* NaFeP(101) surface [P4/nmm], 6.5 Å film: r2SCAN density of states within about 0.2 eV of the Fermi level 0.263 states/eV per atom, spin polarisation near the Fermi level -14.26 %, largest spin moment on one atom 2.121 μB